With HSE03, we obtain for a (110)-oriented surface of PdMnNb2 (P4/mmm) (t_film = 6.1 Å) a calculated energy band gap of 0.00 eV. Calculations on a (101)-oriented surface of GaAuSe2 (P4_2/m) (t_film = 4.4 Å) with HSE yield a calculated energy band gap of 3.00 eV. With HSE, we obtain for a (100)-oriented surface of SnRuCa (P4/nmm) (t_film = 13.5 Å) a calculated energy band gap of 0.00 eV. Calculations on the (100) surface of In2Sn5 (Immm) (8.5 Å film) with HSE12 yield a calculated energy band gap of 0.00 eV. Calculations on Pd4PtZr (F-43m) with HSE yield a calculated energy band gap of 0.00 eV. With r²SCAN, we obtain for La3O8 (P-31m) a calculated energy band gap of 0.00 eV. With HSE, we obtain for GaAg2CaS4 (I-42m) a calculated energy band gap of 0.00 eV. With GGA-PBEsol, we obtain for a (10-10)-oriented surface of Al3Ga2RuSc3 (P-62m) (t_film = 17.2 Å) a calculated energy band gap of 0.00 eV. Calculations on a slab model of the (010) surface of Sn2SrSe3 (approximately 11 Å thick, indexed in the unit cell of the ordered structure) with WC yield a calculated energy band gap of 0.71 eV. Calculations on Cu4Zn2Sn2SeS3Te4 (Cm) with HSE yield a calculated energy band gap of 0.34 eV. Calculations on a (11-20)-oriented surface of Ni3PtCo (R3m) (t_film = 6.4 Å) with HSEsol yield a calculated energy band gap of 0.00 eV. Calculations on a (001)-oriented surface of Ni2Pt (Cmcm) (t_film = 9.2 Å) with optB88-vdW yield a calculated energy band gap of 0.00 eV. With MS-PBEl, we obtain for the (110) surface of CaMgCu (P21/c) (8.3 Å film) a calculated energy band gap of 0.00 eV. With GGA-PBEsol, we obtain for Zn2Cd4S3Te3 (Cm) (remark: doubtful: the gap is so narrow that the bands may be crossed or inverted) a calculated energy band gap of 0.07 eV. Calculations on K2BaCd2Te4 (C2/m) with r²SCAN yield a calculated energy band gap of 1.68 eV. With GGA-PBEsol, we obtain for MnMg2I6 (P-31m) a calculated energy band gap of 1.87 eV.